Simulation summary

r2SCAN ΔSCF on r2SCAN+rVV10 geometries run on SiO2 (amorphous, dried, strained and exposed Si, free OH: 1.4/nm²), O atom (in C7H5CoO2; bonded to C) of reacted CoCp(CO)2 (inserted into a surface Si-O bond), coverage 0.69 per nm² (remark: not checked against measurements; one small patch, and a learned potential made the glass; the surface is metastable, as it has a lower form; other products may be lower) finished: core-level O 1s binding-energy shift (relative to O bonded to C in gaseous CoCp(CO)2) = -1.80 eV, initial-state part of the O 1s shift (relative to O bonded to C in gaseous CoCp(CO)2) = -1.04 eV, final-state (screening) part of the O 1s shift (relative to O bonded to C in gaseous CoCp(CO)2) = -0.76 eV
ωB97M-V//ωB97X-D3(BJ) run on gas-phase dissociation CH2C≡CH⁻ → CH2C + CH⁻, parent molecule: propargyl radical (remark: not checked against measurements) finished: dissociation energy at 0 K = 6.31 eV
ωB97M-V/C-PCM//B3LYP-D4 with no outer waters run on the aqueous equilibrium [Zn(H2O)6]²⁺ + CH4N2S ⇌ [Zn(CH4N2S)(H2O)5]²⁺ + H2O, ligand, in any protonation state: thiourea (remark: the same calculation in ωB97M-V/SMD missed its lab check) finished: log10 of the binding constant at 25 °C = -1.1
rev-vdW-DF2//r2SCAN+rVV10 run on Cu2O(100) surface bearing 5.6 bridging OH groups per nm², representing the native oxide of copper, reaction O-H* + Zr(NMe2)4 → O-Zr(NMe2)3* + HNMe2 (Zr(NMe2)4 = tetrakis(dimethylamido)zirconium), 1.43 nm² cell (remark: not checked against measurements) finished: reaction energy (from the separated reactants to the adsorbed products) = -1.96 eV, reaction energy (from the separated reactants to the separated products) = -1.52 eV, desorption energy of the gaseous product = 0.43 eV
r2SCAN-D4//PBE0-D3(BJ) run on gas-phase reaction SeHEt → SeH2 + C2H4 (remark: not checked against measurements) finished: reaction enthalpy at 298 K = 92.7 kJ/mol
DD-r2SCAN run on diamond-cubic Ge (Fd-3m), interstitial F, in its lowest form at each charge finished: transition level above valence band (+1/-1) = 0.04 eV, pressure coefficient of the transition level's height above the valence band (+1/-1) = -37 meV/GPa, pressure coefficient of the transition level's depth below the conduction band (+1/-1) = 86 meV/GPa
r2SCAN+rVV10 run on Ru(0001) with 6.0×10¹⁴ cm⁻² Cl adsorbed on the terrace, etch step *RuCl3 + *Cl → RuCl4(g) (the Ru is an adatom, and takes Cl from the terrace), 1.01 nm² cell (remark: not checked against measurements; a structure isn't fully relaxed; the open-shell product is less sure) finished: overall barrier (largest rise from any state to a later one, desorption included) = 5.00 eV
RPBE//rev-vdW-DF2 run on fragmentation of adsorbed SiH2I2 into adsorbed SiHI2 and one hydrogen adatom on the Si-terminated (112) face of tetragonal MoSi2 with silicon predeposited at an areal density of 16.9 atoms/nm², 1.24 nm² cell (remark: the surface itself rearranges; the layer rearranges into a lower form than its reference; the layer has a lower arrangement that the search missed; counts from the reactant's rearranged layer; a lower path, on which other bonds change too, may exist) finished: reverse activation barrier from the separately adsorbed products = 1.59 eV